Calculated properties

Ti on Hf's site in a stack of amorphous HfO2 between TiN(001) electrodes with 5.2 more O per nm², 2.6 Å from the electrode's outer plane at interface 1, at a site bonded to 1 N + 7 O, 8.6×10¹³ per cm² / DFT-PBEsol (remark: one site in one model) / Bader electrons gained by the electrode from the defect: -0.03 / Q_Bader(Ti): 2.21 e